Task: estimate the DFT-r2SCAN result for Rh<sub>4</sub>SnSb in Pmn2<sub>1</sub>, no. 31.
Answer: spin polarization of the current (negative for minority spin) 0.00 %, smallest unscreened plasma frequency for any polarisation direction 2.42 eV, plasma frequency maximized over polarization directions 2.95 eV, electron mean free path–resistivity product λρ_0 18.9 10⁻¹⁶ Ω m², minimum ρλ over the transport axes 15.0 10⁻¹⁶ Ω m² and resistivity scaling figure of merit ρ<sub>0</sub> × λ (worst axis) 22.2 10⁻¹⁶ Ω m²

Task: estimate the r²SCAN+rVV10 result for KNi<sub>3</sub>S<sub>3</sub> in P6<sub>3</sub>/m, no. 176.
Answer: spin polarization of the current (negative for minority spin) 0.00 %, root-mean-square band velocity at E<sub>F</sub> 6.84 10⁵ m/s, smallest unscreened plasma frequency for any polarisation direction 0.44 eV, electron mean free path–resistivity product λρ_0 57.5 10⁻¹⁶ Ω m², minimum ρλ over the transport axes 19.6 10⁻¹⁶ Ω m² and intraband plasma frequency for a-axis polarisation 0.44 eV

Task: estimate the r²SCAN+rVV10 result for Ca<sub>4</sub>Cu<sub>3</sub>Ga in Pmm2, no. 25.
Answer: spin polarization of the current (negative for minority spin) 0.00 %, root-mean-square band velocity at E<sub>F</sub> 4.63 10⁵ m/s, smallest unscreened plasma frequency for any polarisation direction 2.92 eV, electron mean free path–resistivity product λρ_0 17.3 10⁻¹⁶ Ω m², minimum ρλ over the transport axes 12.8 10⁻¹⁶ Ω m² and resistivity scaling figure of merit ρ<sub>0</sub> × λ (worst axis) 27.6 10⁻¹⁶ Ω m²

Task: estimate the r²SCAN+rVV10 result for CsNb<sub>2</sub>S<sub>4</sub> in Pnnm, no. 58.
Answer: spin polarization of the current (negative for minority spin) 0.00 %, root-mean-square band velocity at E<sub>F</sub> 3.32 10⁵ m/s, smallest unscreened plasma frequency for any polarisation direction 0.16 eV, electron mean free path–resistivity product λρ_0 37.9 10⁻¹⁶ Ω m², minimum ρλ over the transport axes 23.3 10⁻¹⁶ Ω m² and intraband plasma frequency for a-axis polarisation 2.68 eV

Task: estimate the DFT-r2SCAN result for A15 Nb<sub>3</sub>Ir.
Answer: spin polarization of the current (negative for minority spin) 0.00 %, smallest unscreened plasma frequency for any polarisation direction 4.15 eV, plasma frequency maximized over polarization directions 4.15 eV, electron mean free path–resistivity product λρ_0 13.9 10⁻¹⁶ Ω m², minimum ρλ over the transport axes 13.9 10⁻¹⁶ Ω m² and resistivity scaling figure of merit ρ<sub>0</sub> × λ (worst axis) 13.9 10⁻¹⁶ Ω m²

Task: estimate the DFT-r2SCAN result for hexagonal tantalum disilicide.
Answer: spin polarization of the current (negative for minority spin) 0.00 %, smallest unscreened plasma frequency for any polarisation direction 3.34 eV, plasma frequency maximized over polarization directions 4.20 eV, electron mean free path–resistivity product λρ_0 19.7 10⁻¹⁶ Ω m², minimum ρλ over the transport axes 19.5 10⁻¹⁶ Ω m² and resistivity scaling figure of merit ρ<sub>0</sub> × λ (worst axis) 20.3 10⁻¹⁶ Ω m²

Task: estimate the DFT-r2SCAN result for AcPt<sub>2</sub>In<sub>4</sub> in Pnma, no. 62.
Answer: spin polarization of the current (negative for minority spin) 0.00 %, smallest unscreened plasma frequency for any polarisation direction 2.46 eV, plasma frequency maximized over polarization directions 5.51 eV, electron mean free path–resistivity product λρ_0 20.8 10⁻¹⁶ Ω m², minimum ρλ over the transport axes 11.1 10⁻¹⁶ Ω m² and resistivity scaling figure of merit ρ<sub>0</sub> × λ (worst axis) 45.2 10⁻¹⁶ Ω m²

Q: What does r²SCAN+rVV10 give for Sc3Te2S2 in C2/m?
A: The spin polarization of the current (negative for minority spin) is 0.00 %, the root-mean-square band velocity at E<sub>F</sub> is 5.05 10⁵ m/s, the smallest unscreened plasma frequency for any polarisation direction is 2.26 eV, the electron mean free path–resistivity product λρ_0 is 31.0 10⁻¹⁶ Ω m², the minimum ρλ over the transport axes is 19.7 10⁻¹⁶ Ω m² and the resistivity scaling figure of merit ρ<sub>0</sub> × λ (worst axis) is 48.6 10⁻¹⁶ Ω m².